Calculated properties

| Crystal | Theory | Remark | Thermochemical threshold at 0 K [eV] |
|---|---|---|---|
| the gas-phase dissociative electron attachment e⁻ + Sc(NH2)(NEtMe)2 → Sc(NEtMe)2 + NH2⁻ | ωB97M-V//ωB97X-D3(BJ) | not checked against measurements | 3.71 |